compound; space group; method; remark; ΔE_f [eV per atom]
PbHgSe2; P3m1; HSE; doubtful: it includes the strain energy of another functional's geometry; -0.42
thallium hexafluoroantimonate; R-3; r²SCAN; -; -2.50
Sr2Cu2ZnO2S2; I4/mmm; HSE; -; -1.59
CoPd; Pm-3m; mBEEF; doubtful: the run may have ended in a false, metastable or unconverged electronic or spin state; 0.18
H2HgF4; C2/m; RPA@r2SCAN; doubtful: it includes the strain energy of another functional's geometry; -1.50
K8NaLi3P4; Imm2; WC; doubtful: it includes the strain energy of another functional's geometry; -0.40
Ag2InGaO4 (silver indium gallium oxide); P312; GGA-PBEsol; -; -1.20
ZrW2NbC4 (zirconium tungsten niobium carbide); C2/m; MACE-MPA-0 (machine-learned potential); -; -0.32